Crystal & System & Theory & Remark & Result \\
\hline
sphalerite-type Ga$_{0.75}$Sc$_{0.25}$N with B occupying 12.5% of the cation sublattice & relaxed lattice parameters and positions (zero stress), one Ga$_{30}$Sc$_{12}$B$_{6}$N$_{48}$ SQS, no configurational averaging & r²SCAN & not checked against measurements & E − E$_{wz}$ 41.8 meV per formula unit \\
nitrogen-on-oxygen substitutional defect in amorphous indium-gallium-zinc oxide (In:Ga:Zn molar ratio of 10:1:1) & oxygen position formerly bound to one zinc atom at 2.09 Å and three indium atoms at 2.08, 2.11 and 2.52 Å & HSE & a learned potential made the glass; not checked against measurements, and a related check on crystals missed; a single hole may be bound too weakly; one site in one model; may include the glass's own relaxation & effective electron–electron correlation energy U -0.55 eV \\
gaseous RhI4 & name: rhodium tetraiodide & r2SCAN-D4//ωB97X-D3(BJ) & not checked against measurements; probably a little low, as the bonds to iodine come out too short & vertical electron affinity (VEA) 3.41 eV \\
pristine m-HfO$_{2}$($\bar{1}$11) surface & band of the skeletal bend at Hf bonded to three Cl and two O (mixed with the antisymmetric Hf-O stretch of O bonded to four Hf; antisymmetric Hf-O stretch of O bonded to three Hf; the lower in wavenumber of 2 such; one mode per cell) at the reacting site after the step HfCl4 → HfCl3* + Cl*, cell area 1.3 nm² & rev-vdW-DF2 & such values missed their lab check in r2SCAN+rVV10; the product may have lower forms; less sure, as it couples to atoms that were held & wave number (harmonic) 447 cm-1 \\
bare Pt(111) & reaction HfCp2Cl2 → C10H9Cl2Hf* + H* (by C-H scission; HfCp2Cl2 = dichlorobis(cyclopentadienyl)hafnium), 1.07 nm² cell, gas at 10 Pa & transition-state theory on r2SCAN+rVV10 & this method missed its lab check on sticking probabilities; a lower path may exist; a lower, reacted state exists; its electronic state is in doubt; with estimated vibrations & Arrhenius activation energy of the reaction from the adsorbed state at 250 °C 0.30 eV; lg(A/s⁻¹) for the forward reaction of the adsorbed reactant, T = 250 °C 12.3; log10 of the rate constant from the adsorbed state in s⁻¹ at 250 °C 9.4; log10 of the reverse rate constant in s⁻¹ at 250 °C 5.8; lg of the reactive collision probability at the surface at 250 °C 0.0 \\
the aqueous conversion of [Ti(C2H3O2)(OH)3(H2O)] (distorted octahedral, singlet, ligand bound by 2 carboxyl O) to [Ti(C2H3O2)(OH)3] (trigonal bipyramidal, singlet, ligand bound by 2 carboxyl O) & balanced by liquid water; ligand, in any protonation state: acetate & LC-ωPBE-D3(BJ)/SMD//B3LYP-D4 with no outer waters & not checked against measurements & standard-state Gibbs free energy change (25 °C) 1.0 kJ/mol \\
Ru(chd) adsorbed on Ru(0001) & chd: 1,3-cyclohexadiene & rev-vdW-DF2 & - & shortest Ru-Ru bond length at the adsorbate/surface interface 2.36 Å; length of the longest Ru-C bond within the adsorbed species 2.23 Å; maximum C–C bond distance in the adsorbate 1.55 Å \\
clean (111) facet of Cu & reaction RuO4 → RuO3* + O*, 0.88 nm² supercell & r2SCAN+rVV10 & - & d$_{TS}$(Ru–O) of the bond cleaved in the reaction 2.71 Å; lower bound on the saddle-point imaginary frequency 47 cm-1; zero-point vibrational energy (ZPVE) correction to the transition-state energy vs separated reactants -0.06 eV \\